First-principles data

methylated a-SiO2 representing SiOCH, with surface densities of 2.8 nm⁻² for Si-CH3 and 1.4 nm⁻² for OH, reaction OH* + BuNH2 → C4H10N* + H2O (BuNH2 = butylamine), 1.45 nm² cell, gas at 10 Pa by transition-state theory on rev-vdW-DF2//r2SCAN+rVV10 (remark: this method missed its lab check on sticking probabilities; one patch of a glass that a learned potential made; the slab may have a lower form) -> log10 of the net rate per site in s⁻¹ at 150 °C, ignoring competing reactions -7.0, log10 of the net rate per site in s⁻¹ at 250 °C, ignoring competing reactions -5.9, log10 of the net rate per site in s⁻¹ at 350 °C, ignoring competing reactions -5.2, log10 of the net rate per site in s⁻¹ at 450 °C, ignoring competing reactions -4.6
a-Si3N4 with 4.3 F/nm² and 4.3 NH/nm², reaction F* + Hf(NMe2)4 → NMe2* + HfF(NMe2)3 (Hf(NMe2)4 = tetrakis(dimethylamido)hafnium), 1.16 nm² cell, gas at 10 Pa by transition-state theory on optB88-vdW//r2SCAN+rVV10 (remark: r2SCAN+rVV10 missed its lab check on sticking probabilities; its edge-sharing tetrahedra may be unusually reactive; one patch of a glass that a learned potential made; the slab has a lower form; with estimated vibrations) -> log10 of the net rate per site in s⁻¹ at 150 °C, ignoring competing reactions -0.8, log10 of the net rate per site in s⁻¹ at 250 °C, ignoring competing reactions -1.7, log10 of the net rate per site in s⁻¹ at 350 °C, ignoring competing reactions -2.3, log10 of the net rate per site in s⁻¹ at 450 °C, ignoring competing reactions -2.7